{"formula": "clean Mo(110) surface", "case": "reaction Hf(NMe2)4 → Hf(NMe2)3* + NMe2* (Hf(NMe2)4 = tetrakis(dimethylamido)hafnium) at a full inhibitor layer of ethanol (bound by EtOH → C2H5O* + ½ H2; 5.9 per nm²), less one molecule per cell,, 1.54 nm² cell", "xc": "optB88-vdW//r²SCAN+rVV10", "remark": "not checked against measurements; the inhibitors move aside, over an unknown barrier; the reference layer relaxed to a lower form", "energy of the transition state with respect to the separated reactants [eV]": 2.02, "activation barrier from the adsorbed state [eV]": 2.86, "TS energy on the inhibited surface relative to that on the uninhibited surface, each at its best site [eV]": 4.78}
{"formula": "clean Ru(0001) surface", "case": "reaction RuO4 → RuO3* + O* at a full inhibitor layer of aniline (bound by aniline → C6H6N* + ½ H2; 1.9 per nm²), less one molecule per cell,, 1.57 nm² cell", "xc": "r²SCAN+rVV10", "remark": "not checked against measurements; an unconfirmed saddle", "energy of the transition state with respect to the separated reactants [eV]": -5.36, "TS energy on the inhibited surface relative to that on the uninhibited surface, each at its best site [eV]": -0.10}